First-principles data

Compound; Space group; Method; Remark; Enthalpy of formation [eV/atom]; expt.
NbNi₃Si₂; C2/m; PET-OMat-S (machine-learned potential); -; -0.55; -
BaBiCuTe₃; Cmcm; MACE-MPA-0 (machine-learned potential); -; -0.71; -
YScCSe; P63mc; HSE06; -; -1.35; -
V₂Pt₃; Cmcm; AM05; doubtful: it includes the strain energy of another functional's geometry; -0.52; -
PdAgCuS₄; Imma; BEEF-vdW; -; -0.08; -
W₂MoCo₃; Pmm2; PBEsol; -; 0.12; -
TiMo2Si3C6; P3m1; MACE-MPA-0 (machine-learned potential); -; 0.01; -
Sr₄CaCd; P4/mmm; r²SCAN; -; -0.11; -
MgCdHg₂Te₄; R3m; HSE06; -; -0.54; -
iodine trichloride; P-1; rev-vdW-DF2; -; -0.46; formation enthalpy -88 kJ/mol (298 K)
ScZr₄TiSi₄; P4/m; PET-OMat-S (machine-learned potential); -; -0.84; -
La3RuPb; Pm-3m; SOGGA; -; -0.35; -
Re2GaC; C2/m; r²SCAN; -; 0.31; -
CsMnI3; Pm-3m; PET-OMat-S (machine-learned potential); -; -0.99; -
Zr₆AlGaP; P-6; r2SCAN+D3(BJ); -; -0.75; -
NiRhPdGa; F-43m; PBEsol; -; -0.36; -